Formula	Symmetry	System	Theory	Remark	Result	measured
TaNbC	P3m1	+1.5% biaxial strain in the (0001) plane	LDA	-	volume 13.8 Å³ per atom	-
orthorhombic GeO₈SiSn₂	Pmmm, No. 47	-	HSE06@PBE	-	calculated band gap 2.89 eV	-
tetragonal Al₄CoCu	P4/mmm, No. 123	-	TPSS	doubtful: it includes the strain energy of another functional's geometry	energy of formation -0.17 eV per atom	-
Ti3Nb2Ru5	P2/m	+1.6% uniaxial strain along [100]	SCAN	-	density of states within about 0.2 eV of the Fermi level 0.648 states/eV per atom	-
tetragonal BaHf₂O₆Sr	P4/mmm, No. 123	under +1.5% shear between [110] and [001]	GLLB-SC	doubtful	hole mass (harmonic mean over directions) 1.468 m_e	-
Mg5Zn2O7	C2/m	+3% biaxial strain in the (100) plane	PBEsol	-	calculated band gap 2.51 eV	-
trigonal CoCl₂ (cobalt chloride)	P3̄m1, No. 164	same cell size and shape as CoBr₂	LDA	-	largest spin moment on one atom 2.415 μB	unstrained CoCl2 (rhombohedral, R-3m): ordered moment 3.1 μB (for Co, neutron diffraction)
Ge3Si5	P3m1	-1% biaxial strain in the (0001) plane	PBEsol	-	lowest optical phonon at the zone centre (negative if imaginary) 60.79 cm⁻¹	-
YGa2	P6/mmm	-	PW91	-	bulk modulus 74 GPa	-
tetragonal Al₂GaInN₄	P4̄2m, No. 111	-	PET-OMAD-S+D3(BJ) (machine-learned potential)	-	volume 11.6 Å³ per atom	-
hexagonal Au₂CuLiSe₂	P6̄m2, No. 187	-	HSEsol	-	calculated band gap 0.00 eV	-
tetragonal CaCd₂O₄Sr	P4/mmm, No. 123	-	PBE	-	lattice constant a 4.353 Å; lattice constant c 6.636 Å; density 5.500 g/cm³; mean distance to the nearest neighbour 2.317 Å	-
orthorhombic HfO₈Si₂Zr	Amm2, No. 38	-	SCAN	-	calculated band gap 3.50 eV	-
Hf2SSe3	P3m1	-	LDA	doubtful: it includes the strain energy of another functional's geometry	energy of formation -1.42 eV per atom	-
CsCl-type TiZn	-	(001) biaxial strain, ε = -0.8%	PET-MAD-S 1.6 (machine-learned potential)	-	volume 15.3 Å³ per atom	-
cubic CaFeH₆Mg	F4̄3m, No. 216	(110) biaxial strain, ε = +1.5%	PBEsol	-	volume 8.3 Å³ per atom	-